Lu6CdSnO12 (R3) by DFT-HSE06 → magnetic moment 0.00 Bohr magnetons per atom
IrN2O7 (P21) by r2SCAN+rVV10 (remark: the magnetic order is undecided) → magnetic moment 0.01 Bohr magnetons per atom
NbBiSrO$_{5}$ (P4/mmm, no. 123) by DFT-r2SCAN → magnetic moment 0.00 Bohr magnetons per atom
Y$_{2}$C$_{3}$N$_{6}$ (C2/m, no. 12) by DFT-r2SCAN → magnetic moment 0.00 Bohr magnetons per atom
Li3NiMnAlMo2O8 (C222) by r2SCAN+U → magnetic moment 0.00 Bohr magnetons per atom
Mn2VS4 (P-1) by HSE06+D3 → magnetic moment 0.00 Bohr magnetons per atom
Mn$_{2}$La$_{8}$Li$_{3}$Sb$_{3}$O$_{24}$ (P-1, no. 2) by r2SCAN+U (remark: the magnetic order is undecided) → magnetic moment 0.05 Bohr magnetons per atom
VPd6Ga (P4/mmm) by DFT-r2SCAN → magnetic moment 0.00 Bohr magnetons per atom